Calculated properties

Q: What does binary-encounter-Bethe (BEB) theory on G0W0 levels//ωB97X-D3(BJ) give for gaseous AsH (name: arsenic monohydride) (remark: not checked against measurements)?
A: The electron-impact ionization rate coefficient (Maxwellian electrons, kT = 2 eV) is 2.7e-16 m³/s, the electron-impact ionization rate coefficient (Maxwellian electrons, kT = 3 eV) is 1.9e-15 m³/s, the electron-impact ionization rate coefficient (Maxwellian electrons, kT = 5 eV) is 1e-14 m³/s and the electron-impact ionization rate coefficient (Maxwellian electrons, kT = 10 eV) is 4.4e-14 m³/s.

Q: What does rev-vdW-DF2 give for a 6-atom W cluster on bare rutile TiO2(110) (lowest form found, unreacted with the surface) (remark: the same calculation in r2SCAN+rVV10 missed its lab check; rests on an intact structure that is metastable against reacting with the surface; depends on the slab's thickness)?
A: The binding energy per atom against isolated adatoms (positive if bound) is 1.97 eV, the energy to detach one atom as an isolated adatom is 2.09 eV, the energy to split into adsorbed clusters of 4 and 2 atoms is 3.90 eV and the energy to split into adsorbed clusters of 3 and 3 atoms is 4.37 eV.

Task: estimate the B2GP-PLYP-D3(BJ)//ωB97X-D3(BJ) result for the gas-phase dissociative electron attachment e⁻ + Ti(NMe2)3(OSiH3) → Ti(NMe2)3 + SiH3O⁻ (remark: not checked against measurements).
Answer: thermochemical threshold energy at 0 K 2.47 eV

Task: estimate the r2SCAN+rVV10 result for the reaction TiCl4 → TiCl3* + Cl* (dissociative adsorption) on bare InP(110) facet (A = 1.47 nm² per surface cell).
Answer: Ti-P distance at the transition state (a bond that the reaction forms) 2.36 Å, Cl-In distance at the transition state (a bond that the reaction forms) 2.43 Å, Ti-Cl distance at the transition state (a bond that the reaction breaks) 3.20 Å and lower bound on the transition state's imaginary frequency 71 cm-1

Q: What does HISS give for N on O's site next to interstitial H in wurtzite ZnO (space group P63mc) (net spin 1 μB at charge +3 and 0 μB at charge +2) (remark: one charge is never the lowest (negative U); the pair isn't bound at some charges; this method missed its lab check)?
A: The transition level above valence band (+3/+2) is 0.73 eV and the transition level below conduction band (+3/+2) is 2.73 eV.

Q: What does binary-encounter-Bethe (BEB) theory on G0W0 levels//ωB97X-D3(BJ) give for gaseous WF4(NH2) (name: amidotetrafluorotungsten) (remark: not checked against measurements)?
A: The peak total electron-impact ionization cross section is 11.7 Å² and the electron energy at the peak of the ionization cross section is 104 eV.

Q: What does rev-vdW-DF2 give for subsurface interstitial N under the W(110) surface (the most weakly bound atom of an adsorbed layer of 10.5 N atoms/nm² (6 per cell), with the others left on the surface, most stable site up to 2.15 Å deep)?
A: The height of N above the clean surface's top atoms is -0.92 Å, the distance from N to the nearest W is 1.98 Å, the distance from N to the nearest other N of the layer is 2.78 Å and the Bader charge of N is -1.52 e.

Q: What does PBEsol ΔSCF on r2SCAN+rVV10 geometries give for a C atom (in a molecule with no bond to the surface; bonded to H, 2 C and Ru; C-C 1.41 to 1.42 Å, C-Ru 2.25 Å; one of 6 alike) of intact adsorbed (benzene)(1,3-cyclohexadiene)ruthenium on non-crystalline Al2O3 carrying 7.2 OH per nm² of surface (surface coverage 0.90 nm⁻²) (remark: its lab check passed, but had no case like this; one small patch, and a learned potential made the glass; the surface is metastable, as it has a lower form)?
A: The core-level C 1s binding energy (from the vacuum level of the adsorbate-free surface, calibrated to one measured line) is 289.82 eV.